Within DFT-PBEsol, the step edge parallel to [011̄] (vicinal tilt toward (111)) between (211) terraces of Mo (space group Im3̄m) (stepped (855) face without reconstruction, monolayer steps, 11.7 Å terrace width, 7-coordinate Mo atom counting bonds up to 3.25 Å) is found to have a displacement u⊥ from the bulk lattice site (normal to the vicinal plane, positive outwards) of -0.27 Å, an average change from bulk in the lengths of bonds to neighboring atoms of -4.6 % and a centre of the occupied d band (εd − EF) of -2.11 eV.
a substrate-free Hf₀.₅Zr₀.₅O₂ film with a thickness of 8 cation layers, cut parallel to the (101) plane of the polar Pca21 crystal (polar axis along c, alternating Hf and Zr planes, 2 OH⁻ adsorbed on the positive surface and 2 H⁺ on the negative surface per 37 Å² cell) was studied in r²SCAN+rVV10 (remark: not checked against measurements; it may have no barrier to the lower form; only metastable), where its polar displacement at the film center normalized to the bulk value (along the bulk polar direction) equals 192 %, its magnitude of the cation off-centring relative to the anions, parallel to the surface, at the centre of the film equals 0.378 Å and its mid-slab polar offset of cations from anions in the direction of the positive surface equals 0.406 Å.